Nb₄Sn₃ intermetallic [No. 139]
functional: PBEsol
density of states within about 0.4 eV of the Fermi energy: 0.570 states/eV per atom

D024 TiPt3 [P63/mmc], Lu substituting for Ti (site 2 of 2), 1 in 8
functional: HSE06
density of states within about 0.4 eV of the Fermi energy: 0.301 states/eV per atom

Zr6PdSn2 [P31m], Bi substituting for Sn, 1 in 6
functional: HISS
density of states within about 0.4 eV of the Fermi energy: 0.611 states/eV per atom

HfZrCN [P4mm], neutral N vacancy (next to 2 Hf and 4 Zr), 48-atom cell
functional: r2SCAN
density of states within about 0.4 eV of the Fermi energy: 0.216 states/eV per atom

Nb₃In intermetallic [No. 223], Fe replacing Nb (Fe_Nb), site fraction 1/24
functional: HISS
density of states within about 0.4 eV of the Fermi energy: 0.724 states/eV per atom
spin polarisation in the vicinity of the Fermi level: -1.87 %
maximum local spin moment: 3.473 μB

ScRu₃Sn₂ intermetallic [No. 164]
functional: HSEsol
remark: doubtful
density of states within about 0.4 eV of the Fermi energy: 0.289 states/eV per atom

Mg₃Y₃CuZnAl [No. 174], Lu replacing Y (Lu_Y), site fraction 1/9
functional: HSE06
density of states within about 0.4 eV of the Fermi energy: 0.575 states/eV per atom

RuRh₇ intermetallic [No. 225], neutral O at an interstitial site (Oᵢ), calculated in a cell of 32 atoms
functional: BLYP
density of states within about 0.4 eV of the Fermi energy: 1.300 states/eV per atom

yttrium palladium antimonide YPd₄Sb₂ [No. 136]
functional: rMS-RPBEl
density of states within about 0.4 eV of the Fermi energy: 0.482 states/eV per atom

La₃Ir₂ intermetallic [No. 148], Sr replacing La (Sr_La) (10-fold site), Sr doping level: 11.1%
functional: HSE06
density of states within about 0.4 eV of the Fermi energy: 0.526 states/eV per atom

Ca₂LaPt₂ intermetallic [No. 139]
functional: revTPSS
density of states within about 0.4 eV of the Fermi energy: 0.623 states/eV per atom

HfRhPtZn intermetallic [No. 119], Au replacing Pt (Au_Pt), site fraction 1/8
functional: r2SCAN
density of states within about 0.4 eV of the Fermi energy: 0.304 states/eV per atom

Mg₆In₂Ga intermetallic [No. 189]
functional: LAK
remark: doubtful
density of states within about 0.4 eV of the Fermi energy: 0.290 states/eV per atom

face-centered cubic Ag, Fe substitutional (Fe_Ag), site fraction 1/27
functional: PBEsol
remark: doubtful
density of states within about 0.4 eV of the Fermi energy: 0.418 states/eV per atom
net spin magnetic moment per cell: 3.419 μB
maximum local spin moment: 3.040 μB

paramontroseite VO₂
functional: PBEsol
density of states within about 0.4 eV of the Fermi energy: 0.511 states/eV per atom
spin polarisation in the vicinity of the Fermi level: 86.24 %
maximum local spin moment: 0.840 μB

CoCuAgAl₂ intermetallic [No. 63]
functional: OFR2
density of states within about 0.4 eV of the Fermi energy: 0.561 states/eV per atom
spin polarisation in the vicinity of the Fermi level: -38.80 %
maximum local spin moment: 1.760 μB

Hf₃NbCN₂ [No. 107], W replacing Hf (W_Hf) (4-fold site), site fraction 1/15
functional: HSE06
density of states within about 0.4 eV of the Fermi energy: 0.314 states/eV per atom

Hf2Pd2Cu2InGa [P-4m2]
functional: optB88-vdW
density of states within about 0.4 eV of the Fermi energy: 0.391 states/eV per atom

TiMoMn4 [F-43m], Cd substituting for Mn, 1 in 16
functional: PBEsol
density of states within about 0.4 eV of the Fermi energy: 1.351 states/eV per atom

SrRu₂GeAs [No. 107]
functional: BLYP
density of states within about 0.4 eV of the Fermi energy: 0.490 states/eV per atom

Be₂Hf intermetallic [No. 191], Nb replacing Hf (Nb_Hf), site fraction 1/12
functional: r2SCAN
density of states within about 0.4 eV of the Fermi energy: 0.496 states/eV per atom

Hf3Rh2In3 [P31m], Ga substituting for In, 1 in 18
functional: PBEsol
density of states within about 0.4 eV of the Fermi energy: 0.461 states/eV per atom

MnFe₆Ni₇ intermetallic [No. 123], Au replacing Ni (Au_Ni) (site 2 of 4), Au doping level: 7.14%
functional: r2SCAN
density of states within about 0.4 eV of the Fermi energy: 0.566 states/eV per atom
spin polarisation in the vicinity of the Fermi level: -47.79 %
net spin magnetic moment per cell: 49.29 μB
maximum local spin moment: 3.462 μB

calcium gold indium germanide Ca₃AuIn₃Ge₂ [No. 157], neutral Ge vacancy (V_Ge), calculated in a cell of 27 atoms
functional: HSE06
density of states within about 0.4 eV of the Fermi energy: 0.204 states/eV per atom

TaRuPt4 [F-43m]
functional: PBEsol
density of states within about 0.4 eV of the Fermi energy: 0.868 states/eV per atom
spin polarisation in the vicinity of the Fermi level: -9.99 %
maximum local spin moment: 1.081 μB

SnSi₄C₃Ge₂ [No. 156], neutral Si antisite on the Ge site (Si_Ge) (site 2 of 2), calculated in a cell of 30 atoms
functional: SCAN
density of states within about 0.4 eV of the Fermi energy: 0.135 states/eV per atom

Pt₆Zn₈Al intermetallic [No. 148]
functional: r2SCAN+SOC
density of states within about 0.4 eV of the Fermi energy: 0.372 states/eV per atom

BaSr2Cu [R3m], Na substituting for Sr (site 1 of 2), 1 in 14
functional: r2SCAN
density of states within about 0.4 eV of the Fermi energy: 0.972 states/eV per atom

Ta3MnGa2C2 [P3m1], Mo substituting for Ta (site 2 of 3), 1 in 12
functional: PBEsol
density of states within about 0.4 eV of the Fermi energy: 0.477 states/eV per atom
spin polarisation in the vicinity of the Fermi level: -3.84 %
maximum local spin moment: 1.122 μB

MnFeIrAl intermetallic [No. 160]
functional: mBEEF
remark: doubtful
density of states within about 0.4 eV of the Fermi energy: 0.558 states/eV per atom
maximum local spin moment: 3.244 μB

Y₈Sn₅Bi intermetallic [No. 82], neutral H at an interstitial site (Hᵢ), calculated in a cell of 28 atoms
functional: PBEsol
density of states within about 0.4 eV of the Fermi energy: 0.579 states/eV per atom

Sn₄Si₄C₅Ge₃ [No. 1], neutral Si vacancy (V_Si) (site 1 of 4), calculated in a cell of 32 atoms
functional: r2SCAN
density of states within about 0.4 eV of the Fermi energy: 0.142 states/eV per atom